DFT results

At the PET-MAD-S 1.6 (machine-learned potential) level, Bi substituting for Al in Nb2AlC MAX phase (space group P63/mmc) (1 in 8) shows a ΔE<sub>sub</sub> of 1.3 eV.

According to LDA, As<sub>Se</sub> (site 3 of 3) in In<sub>4</sub>Se<sub>3</sub>S (space group P6<sub>3</sub>mc, No. 186) (site fraction 1/18) (remark: doubtful: it includes the strain energy of another functional's geometry) has a ΔE<sub>sub</sub> of 1.6 eV.

According to r2SCAN, In<sub>Al</sub> (site 2 of 7) in WAl<sub>4</sub> (space group Cm, No. 8) (site fraction 1/24) has a ΔE<sub>sub</sub> of 1.1 eV.

According to rev-vdW-DF2, Mo<sub>Ti</sub> (8-fold site) in Ti<sub>5</sub>Rh<sub>3</sub> (space group P6<sub>3</sub>/mcm, No. 193) (site fraction 1/20) (remark: doubtful: it includes the strain energy of another functional's geometry) has a ΔE<sub>sub</sub> of 0.8 eV.

At the LDA level, Se<sub>S</sub> in Ag<sub>2</sub>HgGeS<sub>4</sub> (space group I-42m, No. 121) (site fraction 1/16) (remark: doubtful: it includes the strain energy of another functional's geometry) shows a ΔE<sub>sub</sub> of 0.3 eV.

At the LDA level, Pt<sub>Ge</sub> in trigonal GST-147 (site fraction 1/4) (remark: doubtful: it includes the strain energy of another functional's geometry) shows a ΔE<sub>sub</sub> of 0.7 eV.

At the PBEsol level, Y<sub>Pd</sub> in VPd<sub>3</sub> (space group Pm-3m, No. 221) (site fraction 1/24) shows a ΔE<sub>sub</sub> of 0.3 eV.

At the PBEsol level, Nb<sub>Cd</sub> in chalcopyrite cadmium silicon arsenide (site fraction 1/10) shows a ΔE<sub>sub</sub> of 2.0 eV.

At the PET-OMat-S (machine-learned potential) level, Ni substituting for Al in Sr3Al2As4 (space group C2/c) (1 in 8) shows a ΔE<sub>sub</sub> of 1.9 eV.

At the r2SCAN level, Cu substituting for Mg (site 1 of 2) in Mg2ZrFeRh4 (space group P4/mmm) (1 in 8) shows a ΔE<sub>sub</sub> of 1.3 eV.

At the MACE-MPA-0 (machine-learned potential) level, Bi<sub>Ge</sub> (4-fold site) in Ge<sub>3</sub>N<sub>4</sub> (germanium(IV) nitride) (space group I4<sub>1</sub>/amd, No. 141) (site fraction 1/12) shows a ΔE<sub>sub</sub> of 2.4 eV.

According to PBEsol, Pb<sub>Ge</sub> in SrCo<sub>2</sub>GeP (space group I4mm, No. 107) (site fraction 1/5) has a ΔE<sub>sub</sub> of 1.5 eV.

According to HSE06, S<sub>P</sub> (site 2 of 2) in La<sub>4</sub>P<sub>3</sub>F (space group Cmmm, No. 65) (site fraction 1/12) (remark: doubtful: the cells may differ in a second way, such as a distortion that only some of them made, so their differences needn't come from the stated change) has a ΔE<sub>sub</sub> of -1.3 eV.

According to r²SCAN+SOC, Cd<sub>Ga</sub> in La<sub>3</sub>Ni<sub>4</sub>Ga<sub>2</sub> (space group C2/m, No. 12) (site fraction 1/6) has a ΔE<sub>sub</sub> of 1.1 eV.

At the PET-OMat-S (machine-learned potential) level, Ag<sub>In</sub> (next to 4 Au, 3 Sb and 3 Sn) in Au<sub>4</sub>In<sub>3</sub>SnSb<sub>4</sub> (space group Cm, No. 8) (site fraction 1/9) shows a ΔE<sub>sub</sub> of 0.0 eV.

According to r2SCAN, Sn<sub>In</sub> (site 1 of 8) in In<sub>4</sub>P<sub>3</sub>Sb (space group P1, No. 1) (site fraction 1/16) has a ΔE<sub>sub</sub> of 1.2 eV.